First-principles data

compound & symmetry & case & method & remark & result \\
\hline
amorphous GeS2 & - & reaction S-S + HCl → S-Cl + H-S of one molecule with one S-S bond, at one 2.06 Å bond picked as typical, with the attacked S bonded to 1 S and 1 Ge, and the leaving S to 1 S and 1 Ge at an angle of 95° to the bond, with the molecule beside it, before it reacts & r²SCAN+rVV10 & a learned potential made the glass & Bader charge of the attacked S -0.34 e; Bader charge of the leaving S -0.31 e; Bader charge of the molecule's Cl -0.34 e; Bader charge of the transferred H 0.31 e \\
the reactant complex of the gas-phase ligand exchange MoBr4 + SiH3N(CH3)2 → Mo(N(CH3)2)Br3 + SiH3Br & - & triplet & PBE0-D3(BJ)//ωB97X-D3(BJ) & not checked against measurements & enthalpy at 298 K relative to the separated reactants -72.0 kJ/mol \\
Zr2Al2O7 in the amorphous state & - & reaction Zr-O + H2 → Zr-H + H-O of one molecule with one Zr-O bond, mean of representative bonds, n = 3 & r²SCAN+rVV10 & barely checked against measurements; a learned potential made the glass; probably about 0.2 eV too low, to judge by coupled cluster on molecules; the search is unsure in glasses with a metal; at some sites the attacked bond doesn't fully break; at some sites a higher saddle may lie on the way & transition-state energy (relative to the free gas and the empty glass) 2.38 eV \\
dissociation of SbH2(NiPr2) into SbH(NiPr2) and H in the gas phase & - & - & r²SCAN-D4//ωB97X-D3(BJ) & not checked against measurements & bond dissociation energy at 0 K 2.48 eV \\
corundum (Al2O3) & - & defect pair of a copper interstitial and substitutional nitrogen on the oxygen site, charge +2, spin 1, about C1 symmetry, nucleus: O with 4 Al at 1.90 to 2.08 Å and 1 Cu at 2.01 Å, 2.01 Å from the atom with the most spin & r²SCAN on HSE06 geometries & - & quadrupole coupling eQVzz/h of ¹⁷O 2.07 MHz; net spin on the atom (in its Voronoi cell) 0.051 electrons \\
amorphous 1:1:2 indium-gallium-zinc oxide & - & Zn atom (neighbours O at 1.89, 1.91, 1.98 and 2.38 Å; nearest metal Ga at 2.79 Å; 2.49 Å from the defect) at an O vacancy (charge +2; the missing O was bonded to 4 Zn; nearest metals Zn at 2.2 Å, Zn at 2.5 Å, Zn at 2.6 Å, Ga at 3.3 Å and Ga at 3.6 Å) & LAK on r²SCAN geometries & such values missed their lab check; a learned potential made the glass & quadrupole coupling C_Q of ⁶⁷Zn 42.4 MHz; field-gradient asymmetry η 0.39 \\
silicon (111) surface, initially bare with a (2×2) adatom and rest-atom structure, with 10.4 × 10¹⁴ Cl atoms/cm² adsorbed & - & removal of one surface atom as SiCl2(g), simulation cell with a 1.53 nm² cross-section parallel to the surface & rev-vdW-DF2//r²SCAN+rVV10 & not checked against measurements; a rebuilt layer, which a real surface needn't reach; an upper bound & removal energy (at the easiest site found, with any ligands taken from the surface) 1.50 eV \\
amorphous 2:3:1 indium-gallium-zinc oxide & - & Ga atom (bonded to 5 O; to 6 O without the defect; 2.70 Å from the defect) at interstitial H (charge -1; as a hydroxyl; nearest metals Ga at 2.4 Å, Ga at 2.5 Å, In at 2.6 Å, Ga at 2.7 Å and In at 2.9 Å) & LAK on r²SCAN geometries & such values missed their lab check; a learned potential made the glass; it may ionize in a larger cell; metals trap two of the electrons, and in HSE06 such forms are almost never as stable as charge +1 & quadrupole coupling C_Q of ⁷¹Ga 23.9 MHz \\
HI on η2-CuAl(001) with mixed Al/Cu termination (cell axes ordered b < c < a) & - & - & detailed balance with unit sticking on r²SCAN+rVV10//rev-vdW-DF2 & the same calculation in rev-vdW-DF2 missed its lab check on binding energies; some starts fell apart, so it may be short-lived & log10 of the desorption rate constant in s⁻¹ (200 °C) 10.9; log10 of the desorption rate constant in s⁻¹ (300 °C) 11.5; log10 of the desorption rate constant in s⁻¹ (400 °C) 11.9 \\
GaN(10-10) with every surface Ga capped by one NH2 and every surface N by one H & - & reaction N-H* + Ti(NMe2)4 → N-Ti(NMe2)3* + HNMe2 (first ligand exchange), calculated in a cell of 0.99 square nanometers & RPBE//r²SCAN+rVV10 & not checked against measurements; includes a rearrangement after desorption & desorption energy of the gaseous product -1.40 eV \\
ferroelectric LiNbO3 & R3c & Sn on Nb's site, in the growth that favours it most, with chemical potentials relative to the elements of -3.41 eV for Sn and -7.72 eV for Nb & r²SCAN with HSE06 band edges & not checked against measurements & formation energy with Fermi level at valence band top (charge +2) -0.10 eV; formation energy with Fermi level at valence band top (charge +1) 0.88 eV \\
bond scission of adsorbed COH that gives CO* and H* on rhodium (100) & - & - & r²SCAN+rVV10//rev-vdW-DF2 & the same calculation in rev-vdW-DF2 missed its lab check & activation barrier from the adsorbed reactant 1.03 eV \\
baddeleyite-type HfO2 & - & defect pair of substitutional yttrium on the hafnium site and substitutional silicon on the hafnium site, most stable geometry for each charge state & hybrid DFT (HSE06) & not checked against measurements & change in formation energy at a hydrostatic volume change of -1.5% (charge -1, Fermi level at the valence band top) 197 meV; change in formation energy at a hydrostatic volume change of +1.5% (charge -1, Fermi level at the valence band top) -187 meV; change in formation energy at -2% biaxial strain in the (001) plane (charge -1, Fermi level at the valence band top) -29 meV; change in formation energy at +2% biaxial strain in the (001) plane (charge -1, Fermi level at the valence band top) -139 meV; change in formation energy at -1% strain under uniaxial stress along [100] (charge -1, Fermi level at the valence band top) 51 meV; change in formation energy at +1% strain under uniaxial stress along [100] (charge -1, Fermi level at the valence band top) -52 meV \\
single W adatom on Mg-substituted Cu(111) (Mg in 1/4 of the top layer) & - & - & transition-state theory on PBEsol with r²SCAN+rVV10's prefactor & not checked against measurements; functionals disagree on its spin; the added element's arrangement is assumed & rate per path of hopping in the easiest direction (25 °C) 0.00027 s⁻¹; rate per path of hopping in the easiest direction (100 °C) 0.43 s⁻¹; rate per path of hopping in the easiest direction (250 °C) 2000 s⁻¹; rate per path of hopping in the easiest direction (400 °C) 210000 s⁻¹ \\
the reaction Al(CH3)3* + MoO2I2* → Al(CH3)3I* + MoO2I* on Mo(111) & - & - & harmonic transition-state theory on RPBE//rev-vdW-DF2 & a bond is so stretched that an adsorbate may be little more than its pieces; the barrier may be far too high, as the path may not begin at the reactant's lowest pose; only an estimate, as no saddle converged; further bonds break past the saddle & log10 of the forward rate constant in s⁻¹ (200 °C, per site at unit coverages) -21.1; log10 of the forward rate constant in s⁻¹ (300 °C, per site at unit coverages) -15.2; log10 of the forward rate constant in s⁻¹ (400 °C, per site at unit coverages) -11.1 \\
gas-phase dissociation BMe2(SiMe3)⁻ → BMe2 + SiMe3⁻ & - & - & ωB97M-V//ωB97X-D3(BJ) & not checked against measurements; more diffuse functions might bind the anion more; the ion is at best metastable & dissociation energy at 0 K 2.68 eV \\
cubic diamond (C) & - & defect pair of the vacancy and substitutional tin, charge 0, spin 1, about D3d symmetry, nucleus: C with 4 C at 1.54 to 1.55 Å, 2.41 Å from the atom with the most spin, mean of 6 alike & r²SCAN on HSE06 geometries & - & net spin on the atom (in its Voronoi cell) 0.018 electrons \\
Al1 N1 & - & substitutional technetium on the aluminum site, charge -1, spin 5/2, about C3v symmetry, nucleus: Tc with 4 N at 2.14 to 2.15 Å, part of the defect and with the most spin & r²SCAN on HSE06 geometries & transition-metal guests' couplings missed their lab check; the orbital term is left out, and may be large & isotropic ⁹⁹Tc hyperfine coupling a -252 MHz; axial ⁹⁹Tc hyperfine coupling b (A∥ = a + 2b) 0.23 MHz \\
detachment of the CCHCHCHCH ring from Ru(cyclo[CCHCHCHCH])* on Ru(10-11), with both the ring and Ru remaining adsorbed & - & - & harmonic transition-state theory on optB88-vdW//rev-vdW-DF2 & the same calculation in rev-vdW-DF2 missed its lab check on barriers; an adsorbate's ring lies on the surface, and has nearly left its metal & log10 of the forward rate constant in s⁻¹ (200 °C) 6.5; log10 of the forward rate constant in s⁻¹ (300 °C) 7.7; log10 of the forward rate constant in s⁻¹ (400 °C) 8.5 \\
ordered Hf0.5Zr0.5O2 & Pc, no. 7 & defect pair of substitutional tantalum on the hafnium site and substitutional nitrogen on the oxygen site, polar orthorhombic phase, Hf and Zr in alternate (001) planes, charge -1, spin 1/2, on the O site with 2 Hf and 2 Zr at a mean 2.19 Å, about C1 symmetry, nucleus: Zr with 6 O at 2.07 to 2.28 Å and 1 N at 2.09 Å, 3.42 Å from the atom with the most spin & hybrid DFT (HSE06) & not checked against measurements & quadrupole coupling eQVzz/h of ⁹¹Zr 28.7 MHz; field-gradient asymmetry η 0.60 \\
h-BN & P63/mmc, no. 194 & substitutional magnesium on the boron site, at the measured lattice, charge 0, spin 1/2, about C1 symmetry, nucleus: N with 2 B at 1.39 to 1.41 Å and 1 Mg at 1.93 Å, 2.72 Å from the atom with the most spin & PBEsol on HSE06 geometries & - & isotropic ¹⁴N hyperfine coupling a 20.9 MHz; axial ¹⁴N hyperfine coupling b (A∥ = a + 2b) 10.8 MHz; quadrupole coupling eQVzz/h of ¹⁴N -1.76 MHz; net spin on the atom (in its Voronoi cell) 0.214 electrons \\
bixbyite In2O3 & Ia-3, no. 206 & substitutional bismuth on the indium site, In(C2) site, q = +2 & hybrid DFT (HSE06) & - & distance from Bi to O (the 2 nearest O) 2.08 Å; stretching force constant between Bi and O (the 2 nearest O) 10.7 eV/Å²; distance from Bi to O (the 3rd to 4th nearest O) 2.12 Å; stretching force constant between Bi and O (the 3rd to 4th nearest O) 8.6 eV/Å²; distance from Bi to O (the 5th to 6th nearest O) 2.15 Å; stretching force constant between Bi and O (the 5th to 6th nearest O) 7.0 eV/Å² \\
initially bare tetragonal SrTiO3(001), SrO-ended, after replacing 9.9 O per nm² by 2 F each & - & removal of one surface atom as SrF2(g), 1.21 nm² cell & rev-vdW-DF2//r²SCAN+rVV10 & not checked against measurements; a rebuilt layer, which a real surface needn't reach; an upper bound & removal energy (at the easiest site found, with any ligands taken from the surface) 4.75 eV \\
C1 W2 & P-31m, no. 162 & substitutional bismuth on the carbon site, most favorable crystallographically distinct site & optB86b-vdW on r²SCAN geometries & not checked against measurements & solution energy (against bulk Bi and diamond) 9.04 eV \\